Simulation summary

Q: What does DFT-r2SCAN give for Ti5Rh3 (space group P63/mcm)?
A: The length of lattice vector a is 7.560 Å and the unit-cell parameter c is 5.061 Å.

Q: What does DFT-r2SCAN give for Te-site Sb (next to 4 Cd) in PbCd3Se2Te2 (space group Cm) (1 in 8)?
A: The length of lattice vector a is 16.28 Å, the b is 4.432 Å, the unit-cell parameter c is 7.726 Å, the mean dopant-site bond length (CN = 4) is 2.827 Å and the relative change in volume per atom is -0.741 %.

Task: estimate the DFT-r2SCAN result for O-site C (next to 2 Sn) in Ba3ScSn2O9 (space group P-3m1) (1 in 18).
Answer: length of lattice vector a 5.923 Å, unit-cell parameter c 7.133 Å, mean dopant-site bond length (CN = 2) 2.200 Å and relative change in volume per atom 1.292 %

Task: estimate the DFT-r2SCAN result for La-site Ca in rhombohedral LaFeO3 (12.5% Ca).
Answer: length of lattice vector a 5.571 Å, unit-cell parameter c 13.38 Å, mean dopant-site bond length (CN = 9) 2.675 Å and relative change in volume per atom -1.808 %

Q: What does DFT-PBEsol give for Sr-site Er in cubic perovskite SrSiO3 (1 in 8)?
A: The length of lattice vector a is 3.656 Å, the mean dopant-site bond length (CN = 12) is 2.551 Å and the relative change in volume per atom is 0.334 %.

Task: estimate the DFT-PBEsol result for Mn substituting for Cr in Cr2GaC MAX phase (space group P63/mmc) (1 in 16).
Answer: length of lattice vector a 2.835 Å, unit-cell parameter c 12.37 Å, mean dopant-site bond length (CN = 3) 1.937 Å and relative change in volume per atom 0.145 %

Q: What does DFT-PBEsol give for Sr2RuAgO6 (space group R3)?
A: The length of lattice vector a is 5.786 Å and the unit-cell parameter c is 13.55 Å.

Task: estimate the DFT-r2SCAN result for Ta-site Sb in 211 MAX phase Ta2AlC (1 in 16).
Answer: length of lattice vector a 3.087 Å, unit-cell parameter c 14.13 Å, mean dopant-site bond length (CN = 3) 2.641 Å and relative change in volume per atom 2.108 %

Q: What does DFT-HSE06 give for Cu4Zn2Si2TeSe7 (space group P1) (far pair)?
A: The length of lattice vector a is 9.479 Å, the b is 9.508 Å, the unit-cell parameter c is 10.22 Å and the minimum distance between the two tellurium atoms is 6.529 Å.

Q: What does DFT-r2SCAN give for S substituting for O (site 1 of 2) in BaRh4O8 (space group R-3m) (1 in 16)?
A: The length of lattice vector a is 6.156 Å, the unit-cell parameter c is 18.24 Å, the mean dopant-site bond length (CN = 3) is 2.311 Å and the relative change in volume per atom is 0.521 %.

As measured, Sb2OS2 (kermesite, P-1) has a density of 4.68 g/cm³ (specific gravity).
Q: What does DFT-PBEsol give for Sb2OS2 (space group Cmc21)?
A: The length of lattice vector a is 3.807 Å, the b is 15.39 Å, the unit-cell parameter c is 7.067 Å, the ρ is 5.191 g/cm³, the mean NN distance is 2.341 Å and the separation of the closest pair of atoms is 2.123 Å.

Q: What does DFT-HSE06 give for RbLiCl2 (space group Cmcm)?
A: The length of lattice vector a is 4.148 Å, the b is 14.50 Å, the unit-cell parameter c is 7.262 Å, the ρ is 2.484 g/cm³, the mean NN distance is 2.613 Å and the separation of the closest pair of atoms is 2.347 Å.

Q: What does DFT-r2SCAN give for B substituting for Zn in ZnGeO3 (space group Pnma) (1 in 8)?
A: The length of lattice vector a is 5.154 Å, the b is 7.365 Å, the unit-cell parameter c is 4.982 Å, the mean dopant-site bond length (CN = 4) is 1.648 Å and the relative change in volume per atom is 1.989 %.

Q: What does DFT-r2SCAN give for Mn substituting for Nb in Zr2NbSi2 (space group P4/mbm) (1 in 6)?
A: The length of lattice vector a is 6.863 Å, the unit-cell parameter c is 3.758 Å, the mean dopant-site bond length (CN = 4) is 2.710 Å and the relative change in volume per atom is -0.274 %.

Task: estimate the DFT-r2SCAN result for Zr-site W in AlB2-type ZrB2 (space group P6/mmm) (1 in 8).
Answer: length of lattice vector a 3.147 Å, unit-cell parameter c 3.513 Å, mean dopant-site bond length (CN = 12) 2.500 Å and relative change in volume per atom -2.376 %

Q: What does DFT-r2SCAN give for Se-site Sb (site 2 of 2) in LaCu2BiO2Se2 (space group P4mm) (1 in 8)?
A: The length of lattice vector a is 4.010 Å, the unit-cell parameter c is 9.004 Å, the mean dopant-site bond length (CN = 4) is 2.560 Å and the relative change in volume per atom is 2.003 %.

Task: estimate the DFT-r2SCAN result for La2Pt4InSi3 (space group P-4m2).
Answer: length of lattice vector a 4.339 Å and unit-cell parameter c 10.26 Å

Task: estimate the DFT-HSE06 result for CaAg2GeS4 (space group I222).
Answer: length of lattice vector a 6.813 Å, b 7.139 Å, unit-cell parameter c 7.358 Å, ρ 4.238 g/cm³, mean NN distance 2.369 Å and separation of the closest pair of atoms 2.220 Å

Task: estimate the DFT-r2SCAN result for HfRh2Zn (space group Fm-3m).
Answer: length of lattice vector a 6.227 Å

Q: What does DFT-r2SCAN give for Cs4CaF5 (space group I4/m)?
A: The length of lattice vector a is 11.34 Å and the unit-cell parameter c is 4.501 Å.

Q: What does DFT-PBEsol give for RuCo4In3 (space group P4/mmm)?
A: The length of lattice vector a is 3.016 Å, the unit-cell parameter c is 12.32 Å, the ρ is 10.09 g/cm³, the mean NN distance is 2.606 Å and the mean interatomic distance between indium and its 12 nearest neighbouring atoms is 2.783 Å.

Task: estimate the DFT-HSE06 result for La-site Zr in LaScGeO5 (space group C2/c) (1 in 4).
Answer: length of lattice vector a 6.874 Å, b 9.161 Å, unit-cell parameter c 7.318 Å, mean dopant-site bond length (CN = 7) 2.394 Å and relative change in volume per atom -1.685 %

Task: estimate the DFT-r2SCAN result for K-site Ba in KICl2 (space group P63/mmc) (1 in 8).
Answer: length of lattice vector a 4.945 Å, unit-cell parameter c 15.83 Å, mean dopant-site bond length (CN = 6) 3.089 Å and relative change in volume per atom 0.678 %

Task: estimate the DFT-r2SCAN result for Lu-site Sc in LuPdSn (space group P31m) (1 in 9).
Answer: length of lattice vector a 7.478 Å, unit-cell parameter c 3.837 Å, mean dopant-site bond length (CN = 11) 3.083 Å and relative change in volume per atom -0.802 %